Relaxed structures from a DFT study of Be on Ga's site next to a vacancy of O in Ga2O3 (C2/m); at a 4-fold site of Ga and a 3-fold site of O

They can include metastable forms, forms that only their symmetry keeps from distorting, and reference structures, such as a clean host or a free molecule. Many lattices were held, and may come from another functional. Learned potentials proposed many of the starting structures, and made any amorphous part.

A supercell with the defect (1 Be, 31 Ga and 47 O atoms, charge +1), relaxed in r2SCAN:
79
Lattice="-7.5171 -1.5199 5.6388 -6.1283 7.5996 -0.0022 -4.7395 -7.5996 -5.6432" pbc="T T T"
O -8.843 -3.037 -5.315
Ga -6.946 -6.094 -4.607
Ga -6.951 -3.089 -4.618
O -5.036 -6.071 -4.255
O -11.165 -1.502 -4.264
Ga -4.039 -4.55 -3.971
Ga -10.164 -3.021 -3.995
Ga -10.17 0.009 -3.968
O -7.279 -1.501 -3.482
O -7.32 -7.599 -3.413
O -7.325 -4.565 -3.446
O -9.698 -3.003 -2.216
O -3.581 -1.489 -2.202
O -9.649 0.028 -2.209
O -9.66 3.052 -2.212
O -9.66 -6.095 -2.14
Ga -6.765 -4.495 -1.709
Ga -12.902 -3.057 -1.727
Ga -6.828 -1.388 -1.685
Ga -12.931 0.028 -1.656
Ga -6.835 4.429 -1.679
O -11.947 -4.589 -1.373
O -5.829 -2.947 -1.41
O -5.919 0.183 -1.382
O -11.949 1.557 -1.355
O -5.92 2.858 -1.377
O -11.964 -1.512 -1.349
Ga -10.054 -4.517 -1.082
Be -6.654 1.52 -1.054
Ga -10.086 -7.615 -1.006
Ga -3.922 -3.018 -1.046
Ga -10.034 -1.489 -1.042
Ga -3.986 0.02 -1.046
Ga -9.985 1.538 -1.044
O -8.142 -4.489 -0.422
O -14.284 -3.109 -0.449
O -8.153 -1.494 -0.353
O -8.164 4.554 -0.364
O -2.051 -0.007 -0.338
O -8.064 1.526 -0.334
O -14.252 -0.004 -0.242
O -10.22 3.03 0.334
O -10.158 -6.129 0.418
O -10.215 -3.039 0.354
O -16.295 -1.482 0.408
O -4.108 -1.506 0.351
O -10.219 0.018 0.35
O -4.103 1.517 0.37
Ga -14.38 -1.701 0.832
Ga -14.383 1.691 0.846
Ga -8.311 3.031 1.027
Ga -8.337 6.089 1.025
Ga -8.321 -2.986 1.053
Ga -8.312 0.027 1.051
O -12.551 -4.558 1.353
O -6.411 -3.044 1.372
O -12.582 -1.512 1.406
O -6.401 0.009 1.419
O -12.589 1.493 1.406
O -6.397 3.037 1.413
Ga -11.552 3.024 1.635
Ga -11.551 -3.042 1.665
Ga -5.416 -1.522 1.684
Ga -11.54 -0.006 1.676
Ga -5.392 1.52 1.727
O -8.664 -4.581 2.169
O -8.691 -1.504 2.209
O -8.7 1.532 2.211
O -8.697 4.559 2.175
O -11.037 -0.014 3.433
O -11.131 2.982 3.415
O -11.089 6.066 3.474
Ga -8.24 -1.565 3.99
Ga -8.237 1.493 3.982
O -7.238 -0.031 4.293
O -13.384 4.489 4.254
Ga -11.483 4.499 4.538
Ga -11.501 1.474 4.578
O -9.571 1.508 5.285

A supercell with the defect (1 Be, 31 Ga and 47 O atoms, charge +1), relaxed in HSE06:
79
Lattice="-7.5171 -1.5199 5.6388 -6.1283 7.5996 -0.0022 -4.7395 -7.5996 -5.6432" pbc="T T T"
O -8.838 -3.035 -5.308
Ga -6.939 -6.096 -4.607
Ga -6.946 -3.091 -4.616
O -5.026 -6.07 -4.257
O -11.153 -1.499 -4.272
Ga -4.039 -4.551 -3.971
Ga -10.167 -3.02 -4
Ga -10.17 0.011 -3.967
O -7.254 -1.5 -3.482
O -7.292 -7.598 -3.411
O -7.299 -4.565 -3.447
O -9.72 -3.001 -2.22
O -3.608 -1.486 -2.204
O -9.674 0.031 -2.205
O -9.687 3.054 -2.209
O -9.686 -6.095 -2.142
Ga -6.759 -4.493 -1.709
Ga -12.896 -3.055 -1.726
Ga -6.825 -1.387 -1.683
Ga -12.922 0.028 -1.655
Ga -6.833 4.426 -1.68
O -11.951 -4.586 -1.369
O -5.836 -2.948 -1.403
O -5.923 0.181 -1.373
O -11.957 1.558 -1.35
O -5.923 2.86 -1.368
O -11.968 -1.512 -1.348
Ga -10.058 -4.513 -1.09
Ga -10.091 -7.617 -1.005
Ga -3.926 -3.015 -1.046
Ga -10.036 -1.488 -1.042
Ga -3.988 0.021 -1.049
Ga -9.99 1.541 -1.041
Be -6.653 1.52 -1.042
O -14.285 -3.105 -0.46
O -8.146 -4.492 -0.435
O -8.156 -1.493 -0.361
O -8.168 4.552 -0.375
O -14.25 -0.005 -0.251
O -2.051 -0.007 -0.346
O -8.067 1.527 -0.33
O -10.219 3.027 0.348
O -10.153 -6.133 0.429
O -10.213 -3.04 0.363
O -16.289 -1.476 0.42
O -4.103 -1.506 0.361
O -10.219 0.017 0.363
O -4.098 1.517 0.378
Ga -14.377 -1.708 0.821
Ga -14.38 1.699 0.832
Ga -8.307 3.03 1.031
Ga -8.33 6.091 1.025
Ga -8.319 -2.983 1.057
Ga -8.31 0.028 1.057
O -12.542 -4.561 1.35
O -6.407 -3.044 1.369
O -12.581 -1.512 1.397
O -6.394 0.008 1.415
O -12.591 1.492 1.399
O -6.388 3.037 1.408
Ga -11.561 3.022 1.633
Ga -11.558 -3.042 1.662
Ga -5.421 -1.522 1.681
Ga -11.551 -0.007 1.673
Ga -5.397 1.519 1.724
O -8.642 -4.583 2.167
O -8.667 -1.505 2.213
O -8.674 1.531 2.219
O -8.665 4.56 2.175
O -11.061 -0.014 3.429
O -11.155 2.978 3.413
O -11.115 6.062 3.473
Ga -8.233 -1.567 3.993
Ga -8.229 1.494 3.988
O -7.243 -0.032 4.299
O -13.39 4.486 4.256
Ga -11.489 4.492 4.531
Ga -11.503 1.47 4.577
O -9.571 1.508 5.279

A supercell with the defect (1 Be, 31 Ga and 47 O atoms, charge +1), relaxed in PBEsol:
79
Lattice="-7.5171 -1.5199 5.6388 -6.1283 7.5996 -0.0022 -4.7395 -7.5996 -5.6432" pbc="T T T"
O -8.843 -3.036 -5.315
Ga -6.945 -6.094 -4.606
Ga -6.95 -3.088 -4.615
O -5.033 -6.071 -4.255
O -11.162 -1.502 -4.264
Ga -4.039 -4.55 -3.97
Ga -10.165 -3.022 -3.995
Ga -10.17 0.008 -3.966
O -7.282 -1.499 -3.481
O -7.325 -7.599 -3.413
O -7.332 -4.565 -3.447
O -9.694 -3.004 -2.217
O -3.573 -1.49 -2.203
O -9.645 0.028 -2.208
O -9.657 3.052 -2.211
O -9.655 -6.095 -2.141
Ga -6.764 -4.495 -1.712
Ga -12.901 -3.056 -1.73
Ga -6.827 -1.388 -1.685
Ga -12.929 0.028 -1.659
Ga -6.833 4.429 -1.68
O -11.95 -4.589 -1.373
O -5.831 -2.948 -1.411
O -5.917 0.18 -1.383
O -11.954 1.557 -1.354
O -5.918 2.861 -1.378
O -11.968 -1.513 -1.348
Ga -10.057 -4.518 -1.086
Ga -3.987 0.019 -1.052
Ga -10.09 -7.615 -1.009
Ga -3.923 -3.018 -1.049
Ga -10.036 -1.49 -1.045
Ga -9.989 1.538 -1.046
Be -6.65 1.52 -1.043
O -8.141 -4.487 -0.424
O -14.283 -3.109 -0.449
O -8.153 -1.493 -0.353
O -8.164 4.551 -0.364
O -2.051 -0.007 -0.338
O -8.068 1.526 -0.328
O -14.251 -0.004 -0.242
O -4.107 -1.506 0.35
O -10.221 0.017 0.35
O -10.223 3.03 0.335
O -10.159 -6.129 0.416
O -10.216 -3.04 0.353
O -16.295 -1.482 0.407
O -4.103 1.517 0.368
Ga -14.376 -1.702 0.829
Ga -14.379 1.693 0.841
Ga -8.312 3.03 1.031
Ga -8.335 6.089 1.027
Ga -8.32 -2.986 1.057
Ga -8.314 0.027 1.055
O -12.548 -4.559 1.353
O -6.409 -3.042 1.373
O -12.58 -1.512 1.411
O -6.4 0.01 1.418
O -12.588 1.493 1.41
O -6.396 3.036 1.413
Ga -11.554 3.025 1.637
Ga -11.552 -3.043 1.666
Ga -5.416 -1.52 1.684
Ga -11.541 -0.006 1.676
Ga -5.392 1.52 1.727
O -8.668 -4.584 2.168
O -8.699 -1.504 2.209
O -8.709 1.531 2.214
O -8.701 4.559 2.174
O -11.029 -0.013 3.432
O -11.124 2.985 3.415
O -11.084 6.067 3.473
Ga -8.24 -1.566 3.988
Ga -8.238 1.493 3.982
O -7.242 -0.032 4.291
O -13.388 4.49 4.253
Ga -11.486 4.501 4.535
Ga -11.502 1.476 4.574
O -9.572 1.508 5.286

A supercell with the defect (1 Be, 31 Ga and 47 O atoms, charge +1), relaxed in RPBE:
79
Lattice="-7.5171 -1.5199 5.6388 -6.1283 7.5996 -0.0022 -4.7395 -7.5996 -5.6432" pbc="T T T"
O -8.86 -3.039 -5.328
Ga -6.962 -6.093 -4.597
Ga -6.964 -3.086 -4.607
O -5.048 -6.071 -4.236
O -11.177 -1.503 -4.242
Ga -4.04 -4.551 -3.969
Ga -10.161 -3.021 -3.99
Ga -10.171 0.008 -3.964
O -7.338 -1.497 -3.472
O -7.381 -7.598 -3.401
O -7.388 -4.564 -3.437
O -9.645 -3.006 -2.222
O -3.52 -1.491 -2.209
O -9.576 0.029 -2.224
O -9.59 3.049 -2.227
O -9.609 -6.097 -2.144
Ga -6.77 -4.494 -1.712
Ga -12.909 -3.057 -1.729
Ga -6.836 -1.383 -1.687
Ga -12.942 0.031 -1.655
Ga -6.841 4.424 -1.679
O -11.945 -4.593 -1.384
O -5.822 -2.945 -1.43
O -11.962 -1.51 -1.357
O -5.919 0.192 -1.421
O -11.942 1.556 -1.367
O -5.92 2.849 -1.414
Ga -10.047 -4.522 -1.086
Ga -3.913 -3.021 -1.06
Ga -10.026 -1.489 -1.056
Ga -3.986 0.019 -1.062
Ga -9.969 1.536 -1.065
Be -6.651 1.519 -1.066
Ga -10.085 -7.614 -1.015
O -8.129 -4.489 -0.404
O -14.275 -3.108 -0.43
O -8.141 -1.496 -0.341
O -2.048 -0.007 -0.324
O -8.051 1.525 -0.34
O -8.153 4.555 -0.348
O -14.245 -0.004 -0.216
O -10.226 -3.041 0.34
O -4.123 -1.504 0.334
O -10.228 0.019 0.332
O -10.229 3.031 0.314
O -10.169 -6.132 0.41
O -16.308 -1.483 0.399
O -4.121 1.518 0.355
Ga -14.387 -1.692 0.858
Ga -14.389 1.683 0.872
Ga -8.319 3.031 1.033
Ga -8.352 6.09 1.039
Ga -8.328 -2.99 1.066
Ga -8.32 0.026 1.055
O -12.56 -4.559 1.366
O -6.415 -3.043 1.387
O -12.586 -1.512 1.434
O -6.408 0.009 1.429
O -12.591 1.494 1.433
O -6.405 3.037 1.424
Ga -11.541 3.026 1.637
Ga -11.545 -3.045 1.668
Ga -5.41 -1.52 1.689
Ga -11.53 -0.006 1.679
Ga -5.389 1.521 1.733
O -8.721 -4.585 2.18
O -8.746 -1.505 2.213
O -8.755 1.532 2.21
O -8.759 4.557 2.185
O -10.981 -0.013 3.428
O -11.075 2.988 3.411
O -11.035 6.072 3.47
Ga -8.253 -1.569 3.986
Ga -8.251 1.491 3.976
O -13.382 4.489 4.245
O -7.241 -0.033 4.281
Ga -11.476 4.507 4.532
Ga -11.502 1.478 4.564
O -9.567 1.507 5.297
